First-principles data

Within r²SCAN ΔSCF, an O atom (of a hydroxyl; neighbours Ga at 2.02 Å (which has 5 O), In at 2.06 Å (5 O); H at 0.981 Å; 0.98 Å from the defect) at interstitial H (charge +1; as a hydroxyl; nearest metals Ga at 2.5 Å, Ga at 2.6 Å, Zn at 2.6 Å, In at 2.7 Å and Ga at 2.9 Å) in low-density amorphous InGaZnO₄ (5.24 g/cm³) (remark: a learned potential made the glass; without the cell's charged background, about 0.2 eV higher per unit of positive charge) is found to have a ΔEB(O 1s) with respect to the pristine-film O average of 0.95 eV.
Within PBEsol on HSE06 geometries, Sc_Hf in baddeleyite-type hafnium dioxide (charge 0, spin 1/2, about C1 symmetry, nucleus: O with 2 Hf at 2.02 to 2.10 Å and 1 Sc at 2.05 Å, 2.76 Å from the atom with the most spin) (remark: a lower, rearranged state exists) is found to have an isotropic part of the ¹⁷O hyperfine tensor of -5.14 MHz, an anisotropic part b of the ¹⁷O hyperfine interaction (A∥ = a_iso + 2b) of -9.82 MHz, an oxygen-17 quadrupole coupling constant (QCC) of 0.95 MHz and a Voronoi spin population of the atom of 0.064 electrons.
Within r²SCAN+rVV10, TiCl4 adsorbed on bare Ge(111), with adatoms and rest atoms (2×2) (coverage 0.60 per nm², intact) (remark: at best metastable, as a reacted form is lower in r2SCAN+rVV10) is found to have a shortest Ti-Ge bond length between adsorbate and surface of 2.85 angstrom and a maximum adsorption-induced Ti–Cl bond length change of 0.055 angstrom.
Within RPBE ΔSCF on r²SCAN+rVV10 geometries, a C atom (in C3H7ClSi; bonded to 3 H and C) of reacted Si(nPr)Cl3 (split into C3H7ClSi (on O and Ru) and 2 × Cl (on Ru)) on Ru(0001), with a quarter layer of O in hcp hollows (2×2) (coverage 0.99 per nm²) (remark: not checked against measurements; other products may be lower; the hole is probably overscreened in this small cell; a charge-transfer final state, so the main line may lie higher) is found to have a core-level C 1s binding-energy shift (relative to C bonded to 3 H and C in gaseous Si(nPr)Cl3, after adding the adsorbate-free surface's work function) of -0.88 eV.
The recoil ejection of Cl from the surface of initially bare TiN(100), then modified (N replaced by 3 Cl: 1.4 per nm²) (T = 0 K, cell area A = 0.71 nm², E_recoil = 4.37 eV, outward and ⊥ surface, outermost Cl bound to 1 surface Ti, single trajectory) was studied in r²SCAN molecular dynamics (remark: the fragment may still share charge with the slab where its flight was stopped), where its displacement of Cl along the outward surface normal after 10.64 fs equals 0.50 angstrom, its displacement of Cl along the outward surface normal after 23.6 fs equals 1.03 angstrom, its displacement of Cl along the outward surface normal after 39.05 fs equals 1.57 angstrom, its displacement of Cl along the outward surface normal after 55.89 fs equals 2.06 angstrom and its displacement of Cl along the outward surface normal after 72.73 fs equals 2.50 angstrom.
An O atom (neighbours Ga at 1.86 Å (which has 4 O), Ga at 1.87 Å (3 O), Ga at 1.95 Å (5 O); 2.95 Å from the defect) at an O vacancy (charge +1; the missing O was bonded to 3 Ga; nearest metals Ga at 1.7 Å, Ga at 2.5 Å, Ga at 2.6 Å, Ga at 3.6 Å and Ga at 3.6 Å) in amorphous Ga2O3 was studied in LAK on r²SCAN geometries (remark: not checked against measurements; a learned potential made the glass; this form is never the stable one in HSE06), where its ¹⁷O a_iso equals -75.6 MHz, its oxygen-17 principal hyperfine parameter A of smallest magnitude equals -66.6 MHz, its intermediate-magnitude principal value of the ¹⁷O hyperfine tensor equals -67.0 MHz and its largest-magnitude principal value of the ¹⁷O hyperfine tensor equals -93.1 MHz.
Within DFT-HSE06, Be_C in cubic diamond (carbon) (total magnetization (μB): 2 for q = 0, 1 for q = -1) (remark: the spin is unsure; such values missed their lab check) is found to have an emission FWHM at 0 K for hole capture in charge state -1 of 0.39 eV.
Within CCSD(T)//ωB97X-D3(BJ), the gas-phase dissociative ionization e⁻ + SnO(OH) → Sn(OH) + O⁺ + 2 e⁻ (remark: not checked against measurements) is found to have a thermochemical threshold at 0 K of 17.00 eV.
Mo(NMe2)4 adsorbed on amorphous SiO2 with 2.1 OSiMe3 and 2.1 OH per nm² (undissociated, 0.69 molecules/nm²) was studied in RPBE-D3//r²SCAN+rVV10 (remark: not checked against measurements; one small patch, and a learned potential made the glass; the surface is metastable, as it has a lower form), where its adsorption energy (negative if bound) equals -0.78 eV.
an extra Mg atom in amorphous SiBCN with 8% H (charge 0, mean over cells) was studied in DFT-r2SCAN (remark: not checked against measurements; the glass is a bond-switching model; the guest binds to a flaw of the glass in some cells), where its diffusion barrier for 10 Å of travel starting at the global-minimum site equals 3.08 eV.
Al(CH₃) surface species on a RuAl(100) slab with aluminum termination was studied in rev-vdW-DF2, where its Bader charge on the adsorbate (net) equals -0.54 e, its ΔΦ upon adsorption (1 adsorbate per 1.07 nm²) equals 0.34 eV and its highest-frequency harmonic mode of the adsorbate equals 3003 cm⁻¹.
Within optB88-vdW//rev-vdW-DF2, the reaction Al(CH3)(Cp)* → Al(Cp)* + CH3* on Al-terminated γ-TiAl(110) (remark: the same calculation in rev-vdW-DF2 missed its lab check) is found to have a reaction barrier measured from the adsorbed reactant of 0.04 eV.